First-principles data

compound; symmetry; theory; Y-4d N(EF) per eV per Y atom; Sc-3d N(EF) per eV per Sc atom; Sn-5s N(EF) per eV per Sn atom; Sn-5p N(EF) per eV per Sn atom; C-2p N(EF) per eV per C atom
Y2ScSnC; P4/mmm; r²SCAN; 0.66; 0.85; 0.003; 0.016; 0.038